With r2SCAN with spin-orbit coupling, we obtain for ThCl4 (thorium tetrachloride) [I41/a, tetragonal] a spin splitting at the valence edge in r2SCAN of 0.000 meV, a Rashba coefficient of the valence edge in r2SCAN of 0.00 eV Å, a spin splitting at the conduction edge in r2SCAN of 0.000 meV, a Rashba coefficient of the conduction edge in r2SCAN of 0.00 eV Å and a valley splitting of the valence edge in r2SCAN of 0.000 meV. Calculations on Pb2HfO6 [P42/mnm] with r2SCAN with spin-orbit coupling yield a spin splitting at the valence edge in r2SCAN of 0.000 meV, a Rashba coefficient of the valence edge in r2SCAN of 0.00 eV Å, a spin splitting at the conduction edge in r2SCAN of 0.000 meV, a Rashba coefficient of the conduction edge in r2SCAN of 0.00 eV Å and a valley splitting of the valence edge in r2SCAN of 0.000 meV.